[harmonic transition-state theory on rev-vdW-DF2] the reaction CH3CH(CH3)OH* → CH3CH(CH3)O* + H* on Ru(0001) (remark: this method missed its lab check on barriers): log10 of the forward rate constant in s⁻¹ (200 °C) = 7.7, log10 of the forward rate constant in s⁻¹ (300 °C) = 8.6, log10 of the forward rate constant in s⁻¹ (400 °C) = 9.2, log10 of the backward rate constant in s⁻¹ (300 °C, per site at unit coverages) = 1.4, log10 of the reaction probability per collision from the gas (300 °C) = -0.5
[r²SCAN+rVV10] H-covered 4H-SiC(000-1) with bilayer steps, reaction Al(CH3)3(g) + H* → Al(CH3)2* + CH4(g) (exchange with a surface group; the two bonds swap partners) at a surface Si atom at a step's edge, 2.62 nm² cell (remark: not checked against measurements): activation barrier (from the adsorbed state) = 1.80 eV, transition-state energy (relative to the separated reactants) = 1.08 eV, reverse barrier (from the adsorbed products) = 1.38 eV, overall barrier (largest rise from any state to a later one, desorption included) = 1.80 eV
[ωB97X-D3(BJ)] gaseous NbF2Cl3⁺, doublet, cation of: trichlorodifluoroniobium: Nb-F distance (center to ligand) = 1.803 Å, shortest Nb-Cl distance (center to ligand) = 2.178 Å, longest Nb-Cl distance (center to ligand) = 2.381 Å, smallest Cl-Nb-Cl angle = 64 degrees, largest Cl-Nb-Cl angle = 107 degrees, smallest Cl-Nb-F angle = 88 degrees
[B2GP-PLYP-D3(BJ)//ωB97X-D3(BJ)] dissociative electron ionisation of an isolated HfHCl molecule into HfCl⁺, atomic hydrogen and 2 outgoing electrons (remark: not checked against measurements): thermochemical threshold energy at 0 K = 9.75 eV
[DFT (r2SCAN)] amorphous InGaZnO₄ (a-InGaZnO₄), Ga atom (bonded to 4 O; to 5 O without the defect; 2.09 Å from the defect) at an O vacancy holding one H (charge +1; as H on metal; the missing O was bonded to 1 In, 1 Ga and 2 Zn; nearest metals Zn at 2.1 Å, Ga at 2.1 Å, In at 2.1 Å, Zn at 2.3 Å and Zn at 3.3 Å) (remark: not checked against measurements; a learned potential made the glass; without the cell's charged background, about 0.2 eV higher per unit of positive charge; with the core hole its sign may differ): initial-state Ga 1s binding-energy shift (relative to its element's mean in the defect-free film) = 0.23 eV, initial-state Ga 1s binding-energy shift (relative to the same atom without the defect) = 0.16 eV
[rev-vdW-DF2 with HSE06 band edges] MgO, Cr-on-Mg substitution (Cr_Mg), atoms exchanged with reservoirs of the pure elements (remark: not checked against measurements): formation energy with Fermi level in mid gap = 2.05 eV, most stable charge with Fermi level in mid gap = 1 e
[r²SCAN-D4//ωB97X-D3(BJ)] splitting of PtS(g) into atomic platinum and atomic sulfur (remark: not checked against measurements; includes a large, rough spin-orbit shift; a ground state's spin is unsure): bond dissociation energy at 0 K = 4.50 eV
[DFT-PBEsol] HgSr (Pm3̄m), r2SCAN-relaxed structure: product ρλ of resistivity and mean free path (constant mean free path) = 14.6 ×10⁻¹⁶ Ω m²
[HISS] V_O defect in amorphous In₂O₃, 180-atom cell, configuration 5 (remark: a learned potential made the glass; not checked against measurements): transition level below conduction band (+2/0, between each charge's most stable site) = -0.50 eV
[r²SCAN+rVV10//rev-vdW-DF2] reaction Rh(Cp)* → Rh* + (Cp)* on Rh(111) (remark: the same calculation in rev-vdW-DF2 missed its lab check; DFT didn't follow the whole path; the slab's lower magnetic state isn't used): activation barrier from the adsorbed reactant = 0.66 eV
[DFT (r2SCAN)] ZnTe (F-43m), Lomer edge dislocation, Burgers vector 1/2⟨110⟩, line along ⟨110⟩, glide plane (001), lowest core structure found, dipole array with cores 21 Å apart (remark: not checked against measurements; the crystal between the cell's cores is strongly sheared): smallest bond angle (at the Te core) = 89 degrees, largest bond angle (at the Te core) = 125 degrees, lowest change in an atom's Voronoi volume from the bulk (at the Te core) = -8.3 %, highest change in an atom's Voronoi volume from the bulk (at the Te core) = 21.5 %
[r²SCAN ΔSCF on r²SCAN+rVV10 geometries] clean c-TaN(100) with a distorted structure, surface Ta atom (bonded to 4 N, and to O of the adsorbate; level with the adsorbate-free surface's top heavy atom) beside reacted O3 (split into 3 × O (on Ta)), surface coverage 0.65 nm⁻² (remark: its lab check passed, but had no case like this; the thin slab distorts; the surface is metastable, as it has a lower form; the slab is probably too thin, so it may be 0.4 eV off; other products may be lower): core-level Ta 4f7/2 binding-energy shift (relative to the substrate's own line) = 0.41 eV, initial-state part of the Ta 4f7/2 shift (relative to the substrate's own line) = -0.42 eV, final-state (screening) part of the Ta 4f7/2 shift (relative to the substrate's own line) = 0.83 eV
[binary-encounter-Bethe (BEB) theory on Hartree-Fock orbitals with an ωB97M-V threshold] gaseous EtC≡CEt, name: 3-hexyne (remark: not checked against measurements): total electron-impact ionization cross section at 70 eV = 14.9 Å², total electron-impact ionization cross section at 100 eV = 14.5 Å², total electron-impact ionization cross section at 200 eV = 11.4 Å², total electron-impact ionization cross section at 500 eV = 6.65 Å², total electron-impact ionization cross section at 1000 eV = 4.02 Å²
[rev-vdW-DF2] decomposition of SiH₃SiH₂SiH₂* into SiH₃SiH₂* + SiH₂* on the Si-terminated (021) facet of TiSi₂ in the C49 structure (cell axes a < c < b) (remark: this method missed its lab check): activation barrier from the adsorbed reactant = 0.60 eV
[DFT (r2SCAN)] amorphous In-Ga-Zn oxide (In:Ga:Zn = 4:2:3), O atom (neighbours Zn at 1.99 Å (which has 4 O), In at 2.06 Å (4 O), In at 2.18 Å (6 O), In at 2.18 Å (6 O); 3.22 Å from the defect) at an O vacancy (charge +1; the missing O was bonded to 3 In and 1 Zn; nearest metals Zn at 2.0 Å, In at 2.1 Å, In at 2.6 Å, In at 3.1 Å and Zn at 3.6 Å) (remark: a learned potential made the glass; it may ionize in a larger cell; this form is never the stable one in HSE06): net s spin on the atom (in its PAW sphere) = 0.004 electrons, net p spin on the atom (in its PAW sphere) = 0.034 electrons
[r²SCAN+rVV10] t-phase (P42/nmc) HfO₂ with Zr dopants on 75% of cation sites filling adjacent cation planes in turn, planes normal to b in the polar phase, σ = 0, Zr₂₄Hf₈O₆₄ supercell: shortest edge of the pseudocubic cell = 5.073 Å, middle edge of the pseudocubic cell = 5.073 Å, longest edge of the pseudocubic cell = 5.195 Å